Computed values

Crystal  Symmetry  Functional  Bulk modulus [GPa]
SrZnAsF  P4/nmm, #129  PET-OMAD-S (machine-learned potential)  57
Fe2SnPb  Imm2, #44  DFT-PBEsol  93
Mg6GeO8  Fm-3m  rigid-ion Morse (force field)  147
Sc4As3Te  Cmmm, #65  MACE-MPA-0 (machine-learned potential)  77